Simulation summary

rhombohedral Fe$_3$SnGe (R$\bar{3}$m, #166), (10$\bar{1}$1) surface, film 8.5 angstroms in thickness by DFT (PBEsol) -> net magnetization 1.1 μB/atom
tetragonal Ir$_2$CoZn (I$\bar{4}$m2, #119), (100) surface, film 3.7 angstroms in thickness by hybrid DFT (HSE06) -> net magnetization 0.3 μB/atom